{"compound": "monoclinic CdPb4SeSTe3", "space_group": "No. 8", "method": "B1WC", "remark": "doubtful: it includes the strain energy of another functional's geometry", "energy relative to the composition-weighted average of Pb4CdSe2Te3 and Pb4CdS2Te3 in their Cm forms [meV atom⁻¹]": 1.963}